DFT results

| formula | symmetry | case | functional | remark | result | expt. |
|---|---|---|---|---|---|---|
| (10$\bar{1}$1)-oriented hexagonal LuMn$_{6}$AlGe$_{5}$ surface | P$\bar{6}$m2, no. 187 | - | DFT (r2SCAN) | - | surface energy γ 1.37 J/m² | - |
| orthorhombic La$_{4}$SiO$_{2}$ | Cmcm, no. 63 | - | r2SCAN+rVV10 | - | density ρ 6.52 g/cc; energy relative to competing phases 58 meV/atom; cohesive energy 5.91 eV per atom; DOS at the Fermi level 0.43 per eV per atom | - |
| tetragonal Al$_{2}$CTe | I$\bar{4}$2d, no. 122 | - | DFT (r2SCAN) | - | magnetization M 0.00 μB per atom | - |
| tetragonal CuAg$_{7}$ | P4/mmm, no. 123 | - | r2SCAN+rVV10 | - | density ρ 10.44 g/cc; energy relative to competing phases 34 meV/atom; cohesive energy 3.25 eV per atom; DOS at the Fermi level 0.26 per eV per atom | - |
| ZrAuIn | F-43m | - | DFT (r2SCAN) | - | B$_{0}$ 119 GPa | - |
| Nb3Te | Pm-3n | (310) surface | DFT (r2SCAN) | - | work function Φ 3.83 eV | - |
| (10$\bar{2}$)-oriented monoclinic SrGaTaO$_{5}$ surface | C2/c, no. 15 | - | DFT (r2SCAN) | - | surface energy γ 1.05 J/m² | - |
| Bi2SnTe4 | R-3m | temperature: 600, bands: hse06 | Boltzmann transport with scattering in proportion to the density of states (r2SCAN's bands fitted to HSE06's, with spin-orbit coupling) | - | undoped Seebeck coefficient at 600 K (scattering rate proportional to the DOS) 68 μV K⁻¹ | - |
| zinc blende magnesium selenide | F$\bar{4}$3m, no. 216 | - | G0W0 from r2SCAN | - | electron energy at the onset of rapid impact ionization from G0W0 8.81 eV; calculated G₀W₀ bandgap E$_{g}$ entering the impact ionisation rates 4.56 eV; hole energy at the onset of rapid impact ionization from G₀W₀ 11.3 eV; electron lifetime τ(E$_{c}$ + 15 eV) from G_0W_0 0.65 fs | band gap 4.05 eV (zinc blende, 300 K) |
| ferrielectric copper indium phosphorus sulfide | - | - | hybrid DFT (HSE06) | - | calculated E$_{g}$ 2.61 eV | - |
| (100)-oriented monoclinic Cu$_{2}$ZnIn$_{2}$S$_{5}$ surface | Cm, no. 8 | - | DFT (r2SCAN) | may be polar | surface energy γ 0.68 J/m² | - |
| monoclinic Ca$_{2}$TaMoO$_{6}$ | P2$_{1}$/m, no. 11 | - | r2SCAN+U | - | maximum local magnetic moment 1.62 μ_B; μ_0M_s 0.00 T; energy by which FM order is favored over the best competing order -53 meV per magnetic atom | - |
| tetragonal CaCu$_{2}$O$_{4}$ | I4$_{1}$/a, no. 88 | wavelength: 670, thickness: 2500, diameter: 30, bias: 5, gap: HSE06, bands: semilocal | a photodiode's simulation (drift-diffusion, with HSE06's gap and AMSET on r2SCAN's bands) | for evenly absorbed light, since the calculation absorbs none | photodiode 3 dB bandwidth 0.34 GHz; photocurrent density at saturation 74.1 A/cm² | - |
| orthorhombic bismuth oxysulphide | Pnnm, no. 58 | - | AMSET without the carriers' screening of phonons (r2SCAN's bands fitted to HSE06's, with spin-orbit coupling) | - | AMSET-calculated electron mobility μ$_{e}$ at 600 K 42 cm²/(V s); (S²σ)_max (n-type, T = 600 K, AMSET) 2.7 μW/(cm K²); AMSET thermopower at n = 10¹⁹ cm⁻³ and T = 600 K -199 μV K⁻¹; maximum n-type thermoelectric figure of merit at 600 K for an assumed κ$_{L}$ 0.14; electron mobility μ$_{e}$ at 600 K along the second-highest-mobility axis (AMSET) 50 cm²/(V s); Fröhlich scattering rate for electrons in the pristine material at 600 K 168.7 per ps | - |
| SiS | Cmcm | - | a fit to the RPA's screening (on r2SCAN's bands) | - | screening wave vector 1.18 Å⁻¹ | - |
| cubic Ba$_{2}$NiUO$_{6}$ | Fm$\bar{3}$m, no. 225 | - | r2SCAN+U | - | rigidity modulus 59 GPa; modulus of elasticity 153 GPa | - |
| Ca2ZnGe3 | P6/mmm | (21-31) surface | DFT (r2SCAN) | - | surface energy γ 0.68 J/m² | - |
| trigonal Pd$_{2}$Au$_{7}$ | P$\bar{3}$1m, no. 162 | - | DFT (r2SCAN) | - | B$_{0}$ 161 GPa | - |
| monoclinic Ba$_{2}$ZnO$_{3}$ | C2/c, no. 15 | - | DFT (r2SCAN) | - | density ρ 6.17 g/cc; energy relative to competing phases -28 meV/atom; cohesive energy 4.80 eV per atom | - |
| cotunnite-type barium dihydride | - | - | strained cells' stresses (r2SCAN) | - | P-wave modulus (AMSET input) 55 GPa | - |
| orthorhombic Sr$_{4}$GaSi$_{3}$ | Pmm2, no. 25 | - | DFT (PBEsol) | - | enthalpy of formation -0.50 eV per atom | - |
| beta-platinic oxide | - | - | TASK | - | calculated energy difference ΔE$_{g}$ between the smallest direct and fundamental band gaps in TASK 0.23 eV | - |
| monoclinic Zn$_{2}$MoO$_{4}$(SO$_{3}$) | P2$_{1}$, no. 4 | - | DFT (r2SCAN) | - | density ρ 4.25 g/cc; energy relative to competing phases 65 meV/atom; cohesive energy 4.56 eV per atom | - |
| CeAgPO | R-3m | - | r2SCAN+rVV10 | - | rigidity modulus 57 GPa; modulus of elasticity 146 GPa | - |